formula, case, method, remark, reaction threshold energy from thermochemistry at 0 K [eV]
the gas-phase dissociative ionization e⁻ + InBrI → InBr + I⁺ + 2 e⁻, -, CCSD(T)//ωB97X-D3(BJ), not checked against measurements, 11.05
gas-phase dissociative electron attachment e⁻ + GaMe3(PH3) → GaMe2(PH3) + CH3⁻, -, CCSD(T)//ωB97X-D3(BJ), not checked against measurements, 3.22
the gas-phase dissociative electron attachment e⁻ + MoO2ClI → MoO2Cl + I⁻, -, r2SCAN-D4//ωB97X-D3(BJ), not checked against measurements, 0.02
the gas-phase dissociative ionization e⁻ + MoBr3 → MoBr2 + Br⁺ + 2 e⁻, -, PBE0-D3(BJ)//ωB97X-D3(BJ), not checked against measurements, 15.08
gas-phase dissociative ionization e⁻ + ZnCl2(NCMe) → ZnCl2 + MeCN⁺ + 2 e⁻, NCMe: acetonitrile, ωB97M-V//ωB97X-D3(BJ), not checked against measurements, 12.47
process CrO2Cl(g) + e⁻ → CrOCl(g) + O⁺(g) + 2e⁻, -, PBE0-D3(BJ)//ωB97X-D3(BJ), not checked against measurements; the double hybrid and the other functionals disagree, 18.04
the gas-phase dissociative electron attachment e⁻ + GaH3(NHMe2) → GaH2(NHMe2)⁻ (as loosely held pieces) + H, -, ωB97M-V//ωB97X-D3(BJ), not checked against measurements, 2.91
gas-phase dissociative ionization e⁻ + Hdmpd → dmpd + H⁺ + 2 e⁻, "parent molecule: 2,4-dimethyl-1,3-pentadiene, dmpd: 2,4-dimethylpentadienyl radical", PBE0-D3(BJ)//ωB97X-D3(BJ), -, 17.00
gas-phase dissociative ionization e⁻ + GeMe(OMe)2 → Ge(OMe)2⁺ (rearranged) + CH3 + 2 e⁻, -, r2SCAN-D4//ωB97X-D3(BJ), not checked against measurements, 9.78
the gas-phase dissociative electron attachment e⁻ + Ru(CO)(PH3) → Ru(PH3)⁻ + CO, -, PBE0-D3(BJ)//ωB97X-D3(BJ), not checked against measurements; a ground state's spin is unsure, 1.70
gas-phase dissociative ionization e⁻ + PH2Ph → PHPh + H⁺ + 2 e⁻, -, ωB97M-V//ωB97X-D3(BJ), not checked against measurements, 16.72
the gas-phase dissociative electron attachment e⁻ + RuF(CO)3 → Ru(CO)3 + F⁻, -, B2GP-PLYP-D3(BJ)//ωB97X-D3(BJ), not checked against measurements, 0.57